Computed values

VMoN2 (P-3m1, No. 164) by r²SCAN -> phonon-induced electrical resistivity parallel to the basal plane at 300 K 23.43 μΩ·cm, phonon-limited resistivity along the c axis at 300 K 31.43 μΩ·cm, λ_e-ph 0.888, electron MFP at 300 K 3.011 nm
Zr2As (P-62m, No. 189), constrained to the Ti2As lattice by GGA-PBEsol -> phonon-induced electrical resistivity parallel to the basal plane at 300 K 85.08 μΩ·cm, phonon-limited resistivity along the c axis at 300 K 117.7 μΩ·cm, λ_e-ph 0.798, electron MFP at 300 K 3.358 nm
Ti2HfMo2 (R-3m, No. 166), constrained to the Ti2TaMo2 lattice by GGA-PBEsol -> phonon-induced electrical resistivity parallel to the basal plane at 300 K 59.42 μΩ·cm, phonon-limited resistivity along the c axis at 300 K 30.28 μΩ·cm, λ_e-ph 0.858, electron MFP at 300 K 2.146 nm
V2ZnN (P63/mmc), on the lattice of Ti2ZnN by GGA-PBEsol -> phonon-induced electrical resistivity parallel to the basal plane at 300 K 35.69 μΩ·cm, phonon-limited resistivity along the c axis at 300 K 38.29 μΩ·cm, λ_e-ph 0.377, electron MFP at 300 K 4.043 nm